clean NiSi(010) slab (Miller indices referred to the Pnma cell with b shortest), C atom (bonded to 3 H and C; one of 4 alike) of intact adsorbed Si(OEt)4, areal coverage of 0.44 per square nanometer
functional: RPBE ΔSCF on r2SCAN+rVV10 geometries
remark: not checked against measurements; the thin slab distorts; the surface is metastable, as it has a lower form
core-level C 1s binding-energy shift (relative to C bonded to 3 H and C in gaseous Si(OEt)4, after adding the adsorbate-free surface's work function): -0.28 eV

hydroxylated α-Al2O3(0001), with 15.3 bridging OH per nm², C atom (in C2H5Al; bonded to 2 H and Al) of the adsorbed product of the step O-AlMe2* + O → O-AlMe(CH2)* + OH (earlier: AlMe3 monomer binds at O-H and loses Me as CH4), coverage 0.73 per nm²
functional: HSE06 ΔSCF on r2SCAN+rVV10 geometries
remark: not checked against measurements; the product may have lower forms; less sure, as electrons probably drifted into a level that the hole pulls down; about the mean of a spin-split line
C 1s CLS (reference: C bonded to 3 H and Al in TMAl gas): -1.29 eV

bare Co(0001), C atom (in C2H6Al; bonded to 3 H and Al; one of 2 alike) of the adsorbed product of the step AlMe3 → AlMe2* + Me*, coverage 1.19 per nm²
functional: PBEsol ΔSCF on r2SCAN+rVV10 geometries
remark: not checked against measurements; the product may have lower forms
ΔBE(C 1s) vs. C bonded to 3 H and Al in AlMe3(g) (adsorbate-free surface work function added): -1.35 eV

clean (110) surface of molybdenum, C atom (in C10H9Ni; bonded to H, 2 C and Ni; one of 4 alike) of reacted NiCp2 (split into C10H9Ni (on Mo) and H (on Mo)), areal coverage of 0.89 per square nanometer
functional: RPBE ΔSCF on r2SCAN+rVV10 geometries
remark: not checked against measurements; other products may be lower
C 1s BE shift from C with 4 bonded H neighbors in CH₄ vapor (WF of the adsorbate-free surface added): -2.27 eV

fluorinated β-Ga2O3(010), with 2.9 terminal F and 8.7 bridging F per nm², C atom (in C3H9Si; bonded to 3 H and Si; one of 3 alike) of reacted SiMe3Cl (split into C3H9Si (on F) and Cl (on Ga)), coverage 0.73 per nm²
functional: PBEsol ΔSCF on r2SCAN+rVV10 geometries
remark: not checked against measurements; the surface is metastable, as it has a lower form; other products may be lower
core-level shift (CLS) of C 1s relative to the C atom with 3 H and one Si as nearest neighbors in the free Me3SiCl molecule: -0.13 eV

bare monoclinic HfO2(-111), C atom (in C6H4N3; bonded to N and 2 C; one of 2 alike) of reacted benzotriazole (split into C6H4N3 (on Hf) and H (on O)), coverage 0.76 per nm²
functional: r2SCAN ΔSCF on r2SCAN+rVV10 geometries
remark: not checked against measurements; other products may be lower
core-level C 1s binding-energy shift (relative to C bonded to N and 2 C in gaseous benzotriazole, a mean over 2 such atoms): -1.23 eV
initial-state part of the C 1s shift (relative to C bonded to N and 2 C in gaseous benzotriazole, a mean over 2 such atoms): -0.07 eV
final-state (screening) part of the C 1s shift (relative to C bonded to N and 2 C in gaseous benzotriazole, a mean over 2 such atoms): -1.16 eV

nitrided 4H-SiC/SiO₂ stack with (0001) and (000-1) interfaces, C atom (bonded to 4 Si at 1.88 to 1.98 Å; 2.3 Å from the defect's centre; 1.2 Å into the 4H-SiC from the interface at the Si face (0001) of 4H-SiC) at interstitial H (charge -1; 2.5 Å into the 4H-SiC from the interface at the Si face (0001) of 4H-SiC) in a stack
functional: PBEsol ΔSCF on HSE06 geometries
remark: atoms' shifts narrowly missed their lab check; one small model of the interface
ΔBE (C 1s, same atom, with defect minus without): -0.59 eV
C 1s binding-energy shift excluding final-state screening, vs. the same atom with no defect: -0.57 eV
final-state component of the C 1s CLS vs. the same atom in the defect-free cell: -0.02 eV

clean (111) surface of rhodium, C atom (in C10H10Co2O4; bonded to O and Co, and to Rh of the surface) of reacted dicobalt hexacarbonyl tert-butylacetylene (split into C10H10Co2O4 (on Rh) and 2 × CO (on Rh)), areal coverage of 1.01 per square nanometer
functional: r2SCAN ΔSCF on r2SCAN+rVV10 geometries
remark: not checked against measurements; other products may be lower
core-level C 1s binding-energy shift (relative to C bonded to O and Co in gaseous CCTBA, a mean over 6 such atoms, after adding the adsorbate-free surface's work function): -2.67 eV
initial-state part of the C 1s shift (relative to C bonded to O and Co in gaseous CCTBA, a mean over 6 such atoms, after adding the adsorbate-free surface's work function): -0.06 eV
final-state (screening) part of the C 1s shift (relative to C bonded to O and Co in gaseous CCTBA, a mean over 6 such atoms, after adding the adsorbate-free surface's work function): -2.61 eV